Task: estimate the HSE06 result for orthorhombic Au-Zn compound Au₂Zn₃ (space group Fdd2) (remark: doubtful: it includes the strain energy of another functional's geometry).
Answer: formation energy from the elements -0.20 eV per atom

Q: What does PET-OMAD-S (machine-learned potential) give for InGaNAs (space group Cm)?
A: The formation energy from the elements is 0.01 eV per atom.

Q: What does PBEsol give for orthorhombic Nb-Pd-Au compound NbPd₃Au₅ (space group Imm2)?
A: The formation energy from the elements is -0.17 eV per atom.

Task: estimate the r2SCAN result for Mg2PtS4 (space group Imma).
Answer: formation energy from the elements -1.04 eV per atom

Task: estimate the r2SCAN result for monoclinic lanthanum niobate (LaNbO₄) (space group P2/c).
Answer: formation energy from the elements -3.42 eV per atom

Q: What does LDA give for an atomically thin sheet of monoclinic CdSn₂I₆ (cadmium tin iodide) (space group C2/m) (1 layer thick) (remark: doubtful: it includes the strain energy of another functional's geometry)?
A: The formation energy from the elements is -0.81 eV per atom.

Q: What does PBEsol give for rhombohedral InAlS₃ (indium aluminum sulfide) (space group R3c)?
A: The formation energy from the elements is -0.83 eV per atom.

Task: estimate the MACE-MPA-0 (machine-learned potential) result for TaVMo (space group P4/nmm).
Answer: formation energy from the elements -0.08 eV per atom